* trigonal In4SSe3 [P3m1]: HSE06@PBE calculated band gap 1.08 eV
* rhombohedral Sb [R-3m], +2.25% shear strain between [0001] and [1-100]: r²SCAN calculated band gap 0.00 eV [measured: unstrained Sb (amorphous): band gap 0.1 eV]
* trigonal O2Ti [P3_221], biaxial ε∥ = +1.5%, (0001) plane: LDA calculated band gap 3.62 eV [measured: unstrained O2Ti (phase not stated): band gap 3.2 eV (pure)]
* orthorhombic O8Si3Ti [Cmmm]: B3LYP calculated band gap 3.90 eV